DFT results

crystal; symmetry; case; theory; remark; electron effective mass [electron masses]; experiment
zincblende zinc(II) sulfide; F-43m; +0.8% biaxial strain in the (001) plane; PBEsol; -; 0.17; unstrained ZnS (zincblende, F-43m): electron mass 0.34 m_e (average mass at zone centre)
Al2Ga4P3As3; P1; -3% uniaxial strain along [010], other dimensions held; PBEsol; doubtful; 0.38; -